{"compound": "IrRu4Sc6", "space_group": "Imm2, no. 44", "method": "HSE06", "enthalpy of formation [eV atom⁻¹]": -0.73}
{"compound": "Te2As2S", "space_group": "R-3m", "system": "sheet, 2 layers", "method": "HSE12s", "ionisation energy [eV]": 5.10}
{"compound": "(110)-oriented Cu4RuY5 surface", "space_group": "P4/mmm, no. 123", "system": "9.6 Å film", "method": "PBEsol", "surface energy [J m-2]": 1.26}
{"compound": "Ti3TaNb2Hf2C8", "space_group": "P1, no. 1", "method": "PBEsol", "mean atomic volume [Å³/atom]": 10.9}
{"compound": "(100)-oriented SnGe2Si2 surface", "space_group": "C2/m, no. 12", "system": "10.1 Å film, hydrogen-capped", "method": "LDA", "computed energy band gap [eV]": 0.68}
{"compound": "V2KBr3Cl3", "space_group": "Cm, no. 8", "method": "r2SCAN", "magnetic moment per atom [Bohr magnetons per atom]": 0.56}
{"compound": "(100)-oriented Ca4GeS5 surface", "space_group": "I4, no. 79", "system": "8.9 Å film", "method": "HSE06", "computed direct gap Eg,dir [eV]": 3.317}
{"compound": "(001)-oriented AgPt2 surface", "space_group": "P21/m, no. 11", "system": "8.3 Å film", "method": "r²SCAN+SOC", "work function [eV]": 4.61}
{"compound": "SnCaO3", "space_group": "P21/c, no. 14", "system": "neutral Ca vacancy, 40-atom cell, from the pure elements", "method": "MACE-MPA-0 (machine-learned potential)", "energy of formation [eV]": 7.44}
{"compound": "(110)-oriented HgYb surface", "space_group": "Pm-3m, no. 221", "system": "7.8 Å film", "method": "r2SCAN", "mean nearest-neighbor separation [Å]": 3.177, "height difference between the highest and lowest nuclei in the film [Å]": 5.238, "shortest interatomic distance [Å]": 3.147}
{"compound": "K2B2S7", "space_group": "P-1", "system": "neutral S vacancy (site 2 of 4), 44-atom cell", "method": "HSE06", "computed largest energy gap near the Fermi level [eV]": 3.482, "computed E_LUMO − E_HOMO [eV]": 3.482}
{"compound": "GaInS2", "space_group": "P63mc, no. 186", "system": "neutral Ga vacancy, 32-atom cell", "method": "rev-vdW-DF2", "remark": "doubtful: the moment doesn't fit the electron count, so bands are partly filled on this k-mesh", "total spin moment per cell [μB]": 0.556, "maximum local spin moment [μB]": 0.049}